Within transition-state theory on HSE06-D3(BJ)//r²SCAN+rVV10, octylphosphonic acid adsorbed on a-HfO2 with an OH site density of 6.7 sites/nm² (2.39 nm² cell) (remark: not checked against measurements; one patch of a glass that a learned potential made) is found to have an activation energy of non-dissociative desorption at 250 °C (Arrhenius) of 2.49 eV, a log10(k_des/s⁻¹) for molecular desorption at 150 °C of -7.5, a log10(k_des/s⁻¹) for molecular desorption at 250 °C of -1.8, a log10(k_des/s⁻¹) for molecular desorption at 350 °C of 2.1 and a log10(k_des/s⁻¹) for molecular desorption at 450 °C of 4.8.